Calculated properties

Task: estimate the HSE result for orthorhombic AuCu₃ in Pmm2, no. 25.
Answer: theoretical E_gap 0.00 eV
When AuCu3 (phase not stated) is measured, the band gap is 0 eV (metallic, no gap).

Q: What does GGA-PBEsol give for orthorhombic Lu₂O₃ in Pnma, no. 62?
A: The formation energy from the elements is -3.52 eV per atom.
Experiment gives Lu2O3 (Ia-3) a formation enthalpy of -1900 kJ/mol.